DFT results

Cl-capped silicon (100)-(2×1) surface, one Cl on each atom of the dimers, AsH3 adsorbed, simulation cell cross-section 1.18 nm²
functional: r2SCAN+rVV10
nearest-neighbour distance from the molecule's As to surface Cl: 3.82 Å